Computed values

Compound, Space group, Case, Functional, Remark, Hole mass (harmonic mean over directions) [m_e]
CaCdNb4O12, C2/m, "-1.5% strain along [010], no Poisson relaxation", GGA-PBEsol, doubtful, 1.230